[r²SCAN shifted to the HSE06 gap] MnV2Se2S2 (C2/m): index of refraction at 36° to the a-axis for a wavelength of 589 nm = 3.59, refractive index n along [010] at λ = 589 nm = 3.85, refractive index n for 589 nm light polarised at 12° to the c axis = 3.99
[r²SCAN shifted to the HSE06 gap] EuY3P4O16 (Cm): n(589 nm) at 44° from the b axis = 1.67, n(589 nm) at 46° from the b axis = 1.67, index of refraction at 49° to the a-axis for a wavelength of 589 nm = 1.77
[r²SCAN shifted to the HSE06 gap] SnSr4N4 (P-1): n(589 nm) at 32° from the b axis = 2.62, refractive index n for 589 nm light polarised at 50° to the c axis = 2.68, index of refraction at 19° to the a-axis for a wavelength of 589 nm = 2.80
[r²SCAN+rVV10 shifted to the HSE06 gap] C18H22N2O6 (C2): refractive index n along [010] at λ = 589 nm = 1.57, index of refraction at 31° to the a-axis for a wavelength of 589 nm = 1.67, refractive index n for 589 nm light polarised at 52° to the c axis = 2.29